Computed values

According to MACE-MPA-0 (machine-learned potential), ZrSnGeSiO8 [P1, No. 1] has a formation energy of -2.35 eV per atom.
At the r²SCAN+D3(BJ)-ATM level, the Rh_Ti[0] defect (next to 7 Rh and 1 Ti) in intermetallic Ti4Rh3 [R-3, No. 148] (28-atom cell, Rh-rich) shows a formation energy of -1.17 eV.
At the r²SCAN level, the (100) surface of TiTaNb [I4mm] (4.9 Å film) shows an average DOS within approximately ±0.2 eV of the Fermi level of 1.049 states/eV per atom.
At the vdW-DF-cx level, the (110) facet of intermetallic Mg3PtPd2 [P4/mmm, No. 123] (12.7 Å film) shows a computed band gap of 0.00 eV.